* WS2, doped with 10^20.7 cm⁻³ Nb, grown at 700 °C with anion share 1: our DFT code (r2SCAN) (remark: an upper limit) log10(compensating charge concentration [cm^-3]) 12
* Cu$_{3}$In/Rh(111) system under conditions of 190 °C and 10000 Pa: our DFT code (PBE) E$_{exch}$ with layer 2 (minimum) 0.26 eV, activation energy for O + H 0.96 eV, log10(cleaning time/s) -0.03
* LaCu$_{2}$B$_{2}$C [I4/mmm], (110) slab: DFT-r2SCAN γ$_{surf}$ 1.20 J m⁻²
* Ba$_{2}$RhTaO$_{6}$ [P4/mmm]: DFT-r2SCAN bulk modulus 176 GPa
* K$_{2}$PdAs$_{2}$ [Cmcm]: DFT-r2SCAN density ρ 3.94 g/cc, decomposition energy ΔE$_{d}$ (compound minus competing phases) -75 meV per atom, cohesive energy E$_{c}$ 2.94 eV/atom
* InAs–GaAs alloy (47% GaAs) doped with Mg to 10^19.3 cm⁻³ and grown at 500 °C at anion share 1: VASP (PBEsol with hybrid band edges) log10 of the hole concentration in cm⁻³ 18.45, μ − μ$_{sat}$ 0.188 eV
* ThTeF$_{2}$ [Cmcm]: DFT-HSE06 calculated minimum direct band gap 2.88 eV
* Zn$_{2}$TiO$_{4}$ [Imma]: DFT-r2SCAN ΔH$_{f}$ -2.34 eV/atom [measured: Zn2TiO4 (Fd-3m): formation enthalpy = -1650 kJ/mol, or -2.4426 eV/atom (298 K)]
* BaUO4 [R-3m]: DFT-HSE06 calculated E$_{gap}$ 3.37 eV
* Ca3NiCu2 [C2/c]: DFT-r2SCAN density ρ 3.71 g/cc, decomposition energy ΔE$_{d}$ (compound minus competing phases) 15 meV per atom, cohesive energy E$_{c}$ 3.21 eV/atom, DOS(E$_{F}$) 0.40 per eV per atom
* crystal of CuI grown at anion share 0.7 and a temperature of 200 °C, with lithium doping of 10^16.5 per cm³: VASP (PBEsol with hybrid band edges) log10 of the hole concentration in cm⁻³ 18.55, acceptor level measured from the valence-band edge 0.150 eV, log10(compensating charge concentration [cm^-3]) 16.49, μ − μ$_{sat}$ -0.438 eV
* HgZnSeS [P3m1]: DFT-r2SCAN electronic part of the relative permittivity at the r²SCAN level 7.58
* CrUO$_{5}$(SO$_{4}$) [P$\bar{1}$]: r2SCAN+rVV10 ΔH$_{f}$ -2.12 eV/atom
* K$_{2}$Th$_{5}$Si$_{12}$ [Immm]: DFT-PBE density ρ 6.10 g/cc, decomposition energy ΔE$_{d}$ (compound minus competing phases) 36 meV per atom, cohesive energy E$_{c}$ 5.09 eV/atom, DOS(E$_{F}$) 0.52 per eV per atom
* Na2B4O7 [I41cd]: DFT-r2SCAN net magnetization 0.00 Bohr magnetons per atom
* half-Heusler YbPtBi, (110) slab: r2SCAN+rVV10 γ$_{surf}$ 1.12 J m⁻²
* ZrSnS$_{4}$ [P2/m]: HSE06+D3 ΔH$_{f}$ -1.06 eV/atom
* LaUTe$_{2}$ [P4/mmm]: DFT-r2SCAN ΔH$_{f}$ -1.38 eV/atom
* Ba$_{5}$LaBi$_{3}$ [Fmmm], (011) slab: DFT-PBE γ$_{surf}$ 0.39 J m⁻²
* Fe$_{2}$TiSi [Fm$\bar{3}$m], (110) slab, spin-restricted: r2SCAN+rVV10 workfunction 4.50 eV
* Hf$_{2}$Re [I4/mmm]: DFT-PBE ΔH$_{f}$ -0.17 eV/atom
* Na$_{2}$UAs$_{2}$ [P$\bar{3}$m1]: DFT-r2SCAN (remark: the magnetic order is undecided) net magnetization 0.00 Bohr magnetons per atom
* Ga$_{25}$In$_{11}$N$_{36}$:Ba (30 nm thick): VASP (PBE+U) defect level above the VBM 0.9954 eV, E$_{b}$ (electron capture) 0.323 eV, log10 of the Shockley–Read–Hall lifetime -6.06 s, log₁₀ η$_{IQE}$ (J = 10 A/cm²) 1.91 %
* B(CCC(F)(F)F)Cl$_{2}$ molecule at a temperature of 100 °C: B3LYP-D3(BJ) saddle energies with OrbMol vibrations in transition-state theory and a hole-coating simulation common logarithm of the pressure–time product needed to coat the hole, in Pa·s 1.51